Calculated properties

* MnP2GeS6, ultrathin sheet, lattice parameters set to MnP2GeSe6 values: PBE computed energy gap 1.2 eV
* rhombohedral ScBiSTe2 (R3m, no. 160): GW (G0W0 from PBE) computed energy gap 0.9 eV
* HfSn2S6 (hafnium tin sulfide), ultrathin sheet: LDA (VWN) computed energy gap 0.8 eV
* monoclinic Ge3TiO8 (C2/m, no. 12): LDA computed energy gap 1.5 eV
* rhombohedral SnCd2GeO6 (R3, no. 146): HSE06@PBE computed energy gap 2.6 eV
* monoclinic Pb3Ti2SnO9 (lead titanium tin oxide) (Pm, no. 6), (001) biaxial strain, ε = +0.75%: r2SCAN0 computed energy gap 4.5 eV
* Hg3SeTe2 (P3m1), -1.2% uniaxial strain along [0001]: LDA computed energy gap 0.0 eV
* trigonal HgZnSSe (P3m1, no. 156), at 1.5 gigapascals: LDA (VWN) (remark: doubtful: the gap is so narrow that the bands may be crossed or inverted) computed energy gap 0.1 eV
* K2TaNbO6 (P4/mmm): HSE06@PBE computed energy gap 3.5 eV; vs measured: KTa0.5Nb0.5O3 (alloy): band gap = 3.6 eV
* monoclinic Sn3GeO8 (P2, no. 3): HSE06@PBE computed energy gap 3.0 eV
* Li2AuSb (F-43m): LDA computed energy gap 0.0 eV
* monoclinic Pb3Ge5 (lead germanide) (Pm, no. 6): MS2 computed energy gap 0.0 eV
* orthorhombic ZrO2 (zirconium oxide) (Pbcn, no. 60): GLLB-SC computed energy gap 7.4 eV; vs measured: ZrO2 (phase not stated): band gap = 5.8 eV (indirect)
* trigonal W2S3Se (P3m1, no. 156): LDA computed energy gap 0.7 eV
* trigonal MoSnS3Se (P3m1, no. 156), at 6 gigapascals: r2SCAN+rVV10 (remark: doubtful: the gap is so narrow that the bands may be crossed or inverted) computed energy gap 0.1 eV
* rutile HfO2: GW (G0W0 from PBE) computed energy gap 5.5 eV; vs measured: HfO2 (phase not stated): band gap = 5.8 eV (approximate value)